{"compound": "EuZr₆WO₁₆", "space_group": "P1", "method": "HSE", "calculated direct band gap [eV]": 0.51}
{"compound": "Y₂Zn₃N₄", "space_group": "P2₁/m", "method": "HSE", "calculated direct band gap [eV]": 2.60, "calculated Eg^SOC [eV]": 2.60}